Calculated properties

(OH + H)/Si(100)-(2×1) (one pair per dimer, all OH on one side of the row), surface O atom (bonded to Si, and to Hf of the adsorbate; level with the adsorbate-free surface's top heavy atom; one of 2 alike) beside the adsorbed product of the step O-H* + O-HfCl3* → (O)2HfCl2* + HCl (earlier: HfCl4 binds at O-H and loses Cl as HCl), coverage 0.85 per nm² | HSE06 ΔSCF on r2SCAN+rVV10 geometries (remark: its lab check passed, but had no case like this; the product may have lower forms) | O 1s binding energy (referenced to the vacuum level of the adsorbate-free surface, calibrated to one measured line) 535.67 eV
hydroxylated α-Al₂O₃(0001) (15.3 bridging OH/nm²), surface O atom (bonded to 2 H and 2 Al; donating 2 H bonds to O; level with the adsorbate-free surface's top heavy atom) beside intact adsorbed CF3COOH, coverage 0.73 per nm² | HSE06 ΔSCF on r2SCAN+rVV10 geometries (remark: its lab check passed, but had no case like this; partly dissociated, with a bond stretched by over 18%) | O 1s binding energy (referenced to the vacuum level of the adsorbate-free surface, calibrated to one measured line) 536.53 eV | O 1s BE shift from the substrate signal 2.37 eV
α-cristobalite SiO2(101) with 4.9 single silanols per nm², O atom (in C10H11HfO; bonded to H and Hf; accepting an H bond from O, donating an H bond to O) of the adsorbed product of the step O-Hf(C5H5)2Cl* + H2O → O-Hf(C5H5)2(OH)* + HCl (earlier: HfCp2Cl2 binds at O-H and loses Cl as HCl), coverage 0.61 per nm² | r2SCAN ΔSCF on r2SCAN+rVV10 geometries (remark: its lab check passed, but had no case like this; the product may have lower forms) | O 1s binding energy (referenced to the vacuum level of the adsorbate-free surface, calibrated to one measured line) 536.86 eV | O 1s BE shift from the substrate signal -1.11 eV | initial-state contribution to the O 1s core-level shift relative to the substrate peak -0.68 eV | screening component of the substrate-referenced oxygen 1s binding-energy shift -0.43 eV
(1̄11)-oriented monoclinic HfO₂ after surface hydroxylation (2.3 × 10¹⁴ terminal and 2.3 × 10¹⁴ bridging OH groups/cm²), surface O atom (bonded to 3 Hf, and to Hf of the adsorbate; 1.3 Å below the adsorbate-free surface's top heavy atom) beside the adsorbed product of the step O-H* + HfCp(NMe2)3 → O-Hf(NMe2)3* + CpH, coverage 0.76 per nm² | PBEsol ΔSCF on r2SCAN+rVV10 geometries (remark: its lab check passed, but had no case like this; the product may have lower forms) | O 1s binding energy (referenced to the vacuum level of the adsorbate-free surface, calibrated to one measured line) 535.25 eV | O 1s BE shift from the substrate signal -0.10 eV
TiN(001)/HfO₂(010)/TiN(001) heterostructure with HfO₂ in the monoclinic phase, O atom (bonded to 4 Hf at 2.18 to 2.65 Å; 2.1 Å from the defect's centre; 3.8 Å into the monoclinic HfO2(010) from the electrode's outer plane) at interstitial H (1.7 Å into the monoclinic HfO2(010) from the electrode's outer plane) in a stack | LAK ΔSCF on r2SCAN geometries (remark: atoms' shifts narrowly missed their lab check; one small model of the interface; the stack has a lower, rebuilt form; includes a wider rearrangement of the stack; atoms move off their sites; the oxide's binding energies are probably too high) | binding energy of the oxygen 1s core level from the Fermi energy, calibrated using one experimental line 530.87 eV
pristine surface of amorphous InGaZnO₄, surface O atom (bonded to Ga, and to C of the adsorbate; 0.4 Å above the adsorbate-free surface's top heavy atom) beside intact adsorbed CO2, coverage 0.86 per nm² | HSE06 ΔSCF on r2SCAN+rVV10 geometries (remark: its lab check passed, but had no case like this; one small patch, and a learned potential made the glass; a bond of the surface opens) | O 1s binding energy (referenced to the vacuum level of the adsorbate-free surface, calibrated to one measured line) 538.08 eV | O 1s BE shift from the substrate signal 2.04 eV
half-monolayer (2×1) phase of O in triply coordinated sites on Mo(110), O atom (in CH3O3S; bonded to S, and to 2 Mo of the surface) of reacted MeSO3H (split into CH3O3S (on Mo) and H (on O)), coverage 0.89 per nm² | PBEsol ΔSCF on r2SCAN+rVV10 geometries (remark: its lab check passed, but had no case like this; other products may be lower) | binding energy Eb of the oxygen 1s level with respect to the Fermi energy after calibration to one experimental line 532.62 eV
OH-terminated m-ZrO₂(1̄11) (4.5 bridging OH nm⁻²), surface O atom (bonded to 2 H and Zr; donating an H bond to S; 0.5 Å above the adsorbate-free surface's top heavy atom) beside reacted HexSH (split into C6H13S (on Zr) and H (on O)), coverage 0.75 per nm² | PBEsol ΔSCF on r2SCAN+rVV10 geometries (remark: its lab check passed, but had no case like this; other products may be lower) | O 1s binding energy (referenced to the vacuum level of the adsorbate-free surface, calibrated to one measured line) 537.86 eV | O 1s BE shift from the substrate signal 3.03 eV